According to scalar-relativistic r²SCAN, a pair of neutral Cs and Hf atoms in vacuum (lowest electronic state found, head-on collision, by centre-of-mass energy) (remark: not checked against measurements) has a distance of closest approach r0 at E = 300 eV of 1.008 Å, a distance of closest approach r0 at E = 1000 eV of 0.749 Å and a distance of closest approach r0 at E = 3000 eV of 0.552 Å. According to scalar-relativistic r²SCAN, the O–O pair (neutral atoms, isolated) (lowest electronic state found, head-on collision, by centre-of-mass energy) (remark: not checked against measurements; the basis may hold a barely bound electron too tightly) has a distance of closest approach r0 at E = 30 eV of 0.722 Å.